Task: estimate the transition-state theory on HSE06-D3(BJ)//r²SCAN+rVV10 result for the reaction MoOCl4 → MoOCl3* + Cl* on a-HfO2 with an OH site density of 6.7 sites/nm² (lateral cell area 1.19 nm², under 10 Pa of gas) (remark: r2SCAN+rVV10 missed its lab check on sticking probabilities; a lower path may exist; a proton moves first, over the path's highest saddle; one patch of a glass that a learned potential made; other bonds change too).
Answer: log10(k_−1/s⁻¹) for the reverse step at 250 °C 6.6 and decadic logarithm of the reaction probability per incident molecule at 250 °C -0.8

Q: What does transition-state theory on rev-vdW-DF2//r²SCAN+rVV10 give for Mo(CO)6 adsorbed on a full inhibitor layer of benzenethiol (bound by PhSH → C6H5S* + ½ H2; 2.8 per nm²), less one molecule per cell, on bare TiN(100) (1.78 nm² cell, gas at 10 Pa) (remark: not checked against measurements; its electronic state is in doubt; with estimated vibrations)?
A: The log10(θ) at adsorption-desorption equilibrium for the intact molecule, 250 °C, reactions ignored is -7.1.

Q: What does transition-state theory on rev-vdW-DF2//r²SCAN+rVV10 give for the reaction O-H* + Ru(EtCp)2 → O-Ru(EtCp)* + EtCpH (Ru(EtCp)2 = bis(ethylcyclopentadienyl)ruthenium) at a full inhibitor layer of benzoic acid (bound by PhCOOH + OH* → C7H5O2* + H2O; 3.4 per nm²), less one molecule per cell, on amorphous SiO2 with 4.1 OH per nm² (1.45 nm² cell, gas at 10 Pa) (remark: not checked against measurements; one patch of a glass that a learned potential made; the slab has a lower form; with estimated vibrations)?
A: The log10 of the net rate per site in s⁻¹ at 150 °C, ignoring competing reactions is -35.6, the log10 of the net rate per site in s⁻¹ at 250 °C, ignoring competing reactions is -29.4 and the log10 of the net rate per site in s⁻¹ at 350 °C, ignoring competing reactions is -25.2.

Q: What does transition-state theory on optB88-vdW//r²SCAN+rVV10 give for tris(tert-butoxy)(hydroxy)silane adsorbed on a full inhibitor layer of aniline (bound by aniline → C6H6N* + ½ H2; 2.7 per nm²), less one molecule per cell, on bare W(110) slab (lateral cell area 1.48 nm², under 10 Pa of gas) (remark: not checked against measurements; with estimated vibrations)?
A: The log10(θ) at adsorption-desorption equilibrium for the intact molecule, 250 °C, reactions ignored is -0.4.